Simulation summary

| Formula | Case | Functional | Remark | Equilibrium trap charge state with E_F at E_v of Si [e] | Stable charge state at the Si CBM [e] |
|---|---|---|---|---|---|
| a Si dangling bond (backed by two N and one O) with added S near the interface of Si4O5N2 on Si(001) | 1.9 Å into the amorphous Si4O5N2 from interface 1 | DFT-HSE06 | one site in one model; shallow levels aren't counted; a lower structure may be missing | 0.00 | -1 |
| interstitial H near the interface of nitrided SiO2 on Si(110) | 9.4 Å deep in the Si from interface 1, bonds to 2 Si at charge +1 vs. 1 Si at charge -1 | DFT-r2SCAN | one site in one model; shallow levels aren't counted; its depth differs with its charge | 1 | -1 |
| O vacancy near the interface of ZrO₂ on SiO₂ on Si(001) | interface 3 (2nd SiO₂/ZrO₂) + 0.1 Å into a-ZrO₂, site bonded to 1 Si plus 2 Zr | HISS | one site in one model; shallow levels aren't counted; a lower structure may be missing | 2 | 0.00 |
| interstitial Cl near the interface of HfO2/SiO2 on Si(001) (model 2) | 1.7 Å into the amorphous SiO2 from interface 4, the lower (001) face of Si against SiO2, bonded to 1 Si at charge +1, bonded to 1 Hf + 1 Si at charge -1 | TASK | one site in one model; shallow levels aren't counted; its rebonding leaves an atom further out short of a bond; its depth differs with its charge | 1 | -1 |
| a Si vacancy with added H near the interface of Si2N2O on Si(001) | 3.5 Å into the Si from interface 1 | DFT-r2SCAN | one site in one model; shallow levels aren't counted; a broken-symmetry spin state | 0.00 | -1 |
| missing N atom near the interface of a Si₃N₄ film on Si(001) | 3.7 Å into the a-Si₃N₄ from interface 1 | DFT-HSE06 | one site in one model; shallow levels aren't counted | 1 | -1 |
| H_i in the interfacial region of Al₂O₃ on Si(001) | 1.0 Å into the a-Al₂O₃ layer from interface 2 with the lower (001) face of Si, bonds to 1 O when charged +1, to 1 Si when charged -1 | DFT-r2SCAN | one site in one model; shallow levels aren't counted; its depth differs with its charge | 1 | -1 |